First-principles data

## single Rh adatom at an A step (with a square microfacet) of Cu(111)
transition-state theory on RPBE with r²SCAN+rVV10's prefactor results
remark: the same calculation in r2SCAN+rVV10 missed its lab check on barriers; the adatom is metastable, as it's lower once it enters or rearranges the surface; the prefactor is assumed, and may be tenfold off; only a scale, as the barrier is under 3 kT
rate per path of descending the step by exchange (100 °C): 1.1e+11 s⁻¹
rate per path of descending the step by exchange (250 °C): 2.6e+11 s⁻¹
rate per path of descending the step by exchange (400 °C): 4.2e+11 s⁻¹